Simulation summary

We ran r2SCAN with spin–orbit coupling on holes in Bi₂Cu₂O₂STe (No. 99) (remark: The undoped crystal's own electrons and holes change the coefficient by 10 μV/K or more up to 10²⁰ per cm³ at 300 K, up to 10²⁰ at 600 K and up to 10²¹ at 900 K, and the second set's often at heavier doping and lower temperature too. Those values hang on the gap, and on giving electrons and holes the same relaxation time. r2SCAN usually makes a gap too narrow. HSE06 gives these bands a gap of 0.27 eV) and found that its absolute Seebeck coefficient S(T = 300 K) at doping level N = 1e+18 cm⁻³ is 48 μV/K, its absolute Seebeck coefficient S(T = 300 K) at doping level N = 1e+19 cm⁻³ is 137 μV/K, its absolute Seebeck coefficient S(T = 300 K) at doping level N = 1e+20 cm⁻³ is 236 μV/K and its absolute Seebeck coefficient S(T = 300 K) at doping level N = 1e+21 cm⁻³ is 75 μV/K.